{"compound": "Zr6CN3", "space_group": "R3", "system": "O dopant on a N site (O_N) (site 1 of 3), substituted fraction x = 1/9", "method": "DFT-LDA", "density of states within about 0.4 eV of the Fermi level [states/eV per atom]": 0.513}
{"compound": "alpha-SnO", "space_group": "P4/nmm", "method": "DFT-LDA", "energy of formation [eV/atom]": -1.51, "lab value": "formation enthalpy = -68.4 kcal/mol (single crystal, 298 K)"}